We ran CAM-B3LYP on WCl3Br [C2/m] and found that its calculated occupied-unoccupied gap is 3.986 eV.
We ran EAM (force field) on a (110) slab of FePd2Cu [P4/mmm] (t_film = 3.8 Å) and found that its surface energy γ is 1.70 J m⁻².
We ran r2SCAN+D3(BJ) on a sheet of Li2TeCl6 [P-31m] (2 layers) and found that its cleavage energy is 0.19 J m⁻².
When KBaBi [P63/mmc] is calculated with PET-MAD-S 1.6 (machine-learned potential), the lowest zone-centre optic mode frequency (negative when imaginary) is 52.27 1/cm.
When a (010) slab of Hf2CuGe [P21/m] (t_film = 11.2 Å) is calculated with HSEsol, the electronic density of states near the Fermi level (within about 0.2 eV) is 0.612 states/eV per atom.
When the (001) surface of VGa2Al8 [P-1] (20.8 Å film) is calculated with r2SCAN meta-GGA, the E_vac − E_F is 4.37 eV.
We ran HISS on a neutral Ca-on-Y antisite (Ca_Y) in CaY2SnN [P4/mmm] (calculated in a cell of 30 atoms) and found that its electronic density of states near the Fermi level (within about 0.4 eV) is 0.304 states/eV per atom.
When La2YSc [R3m] is calculated with SevenNet-0 (machine-learned potential), the K_0 is 32 GPa.
When Na substituting for Cd in CdSiP2 [I-42d] (1 in 8) is calculated with DFT (PBEsol), the net spin magnetization integrated over the cell is 0.926 μ_B and the largest on-site spin moment is 0.093 μ_B.
When Cu2Ag2Al3 [P1] is calculated with PET-MAD-S 1.6 (machine-learned potential), the V/N is 14.8 Å^3/atom.
When a neutral O vacancy (site 1 of 2) in HCrO2 [Cc] (32-atom cell) is calculated with MS-PBEl, the net spin magnetization integrated over the cell is 0.000 μ_B and the largest on-site spin moment is 2.828 μ_B.
When a neutral Sr interstitial (Sr_i) in SrRh2O6 [P-31m] (calculated in a cell of 27 atoms) is calculated with PBEsol+DMFT, the largest long-lived d-shell local moment in the paramagnetic state is 0.669 μ_B and the largest instantaneous d-electron local moment is 1.587 μ_B.